Formula	Space group	System	Functional	Remark	Result
PtAl	No. 198	unsupported nanowire of diameter 0.95 nm with its axis along [100], made, 24 atoms per unit cell, composition Al12Pt12, T = 300 K, transport along the wire axis	RPBE on rescaled r2SCAN geometries	not checked against measurements; very sensitive to the Fermi level	ballistic conductance G_b 2.94 G₀; Sharvin conductance per unit area 0.311 ×10¹⁵ S/m²; ballistic conductance per unit area normalised by its bulk value 1.34; (σ/τ)/(σ/τ)_bulk at equal constant τ 0.596
H3O⁺-mediated hydrolysis of the Si–C bond of the SiC or SiCO model cluster Si(CH2SiH3)2(OH)-CH2SiH3 in water	-	dissociative route in 1 M etchant with 3 extra explicit solvent waters	ωB97M-V/C-PCM//B3LYP-D4	this method missed its lab check; probably too high, as the hydronium must stay beside the bond	free energy of the pre-reaction complex with respect to the isolated reactants at 25 °C 27.7 kJ/mol; free energy ΔG at 25 °C of the first activated complex, for transfer of H, taking the separated reactants as zero 154.0 kJ/mol; Gibbs energy at 25 °C of intermediate 1 (bond not yet cleaved) with respect to the infinitely separated reactants 129.5 kJ/mol; G_IM2 − ΣG(isolated reactants) at 25 °C (bond-cleaved intermediate with the vacated site unoccupied) 121.6 kJ/mol; Gibbs energy of the third intermediate relative to the separated reactants (with the bond broken and nothing in its place, 25 °C) 113.0 kJ/mol; Gibbs free energy of the product complex relative to the separated reactants at 25 °C -49.4 kJ/mol
atomic Cl adsorbed on bare bixbyite Y2O3(111)	-	at an adsorbate coverage of 0.52 per square nanometre	HSE06-D3//r2SCAN+rVV10	not checked against measurements; the gap nearly closes, so it's sensitive to the cell and method	adsorption energy E_ads (negative = exothermic) -2.67 eV; adsorption energy per half Cl2 molecule consumed, free Cl2 as reference -1.35 eV
zinc-blende indium monoantimonide	-	As_In defect	HSE06	an unsure finite-size correction; a lower state may be missing; spin-orbit coupling matters here, and is left out; this method missed its lab check	(+/0) CTL above the VBM 0.34 eV; (+/0) CTL below the CBM 0.02 eV